First-principles data

formula & space group & case & theory & result \\
\hline
Rh2AsBi & P21/c & - & WC & DOS within ~0.4 eV of E$_{F}$ 0.557 states/eV per atom \\
Sr2Ir2GaGe & P4mm & - & r²SCAN & lattice parameter along the a axis 4.304 Å; unit cell dimension c 7.571 Å; ρ 8.312 g/cm³; mean NN distance 2.738 Å; average distance d$_{avg}$ from Ge to the 4 nearest atoms 2.494 Å \\
Sn$_{4}$MoS$_{10}$ & C2/m & nanosheet, 2 layers & DFT-LDA & DOS within ~0.2 eV of E$_{F}$ 0.339 states/eV per atom; spin polarisation near the Fermi level 19.49 %; maximum spin magnetic moment on a single atom 0.678 μ_B \\
YNiCu & - & (110) film, about 9 Å thick (on the ordered crystal's own axes) & r²SCAN & computed E$_{gap}$ 0.00 eV \\